DFT results

Al12Si (Im-3, #204)
functional: HSE06
calculated electronic band gap: 0.0 eV

Ag2TeSe3 (Cc, #9)
functional: r²SCAN+rVV10
calculated electronic band gap: 0.0 eV